Task: estimate the r2SCAN on r2SCAN+rVV10 geometries result for intact adsorbed Ru(EtCp)2 on pristine tungsten (110) substrate (coverage 0.88 per nm²) (remark: partly dissociated, with a bond stretched by over 18%).
Answer: work function of the adsorbate-covered surface 3.64 eV

Q: What does r2SCAN on r2SCAN+rVV10 geometries give for reacted pyridine (split into C5H4N (on O and Pt) and H (on Pt)) on (2×2) phase of fcc-site O on Pt(111) at 1/4 ML coverage (coverage 0.94 per nm²) (remark: other products may be lower)?
A: The work function of the adsorbate-covered surface is 4.81 eV.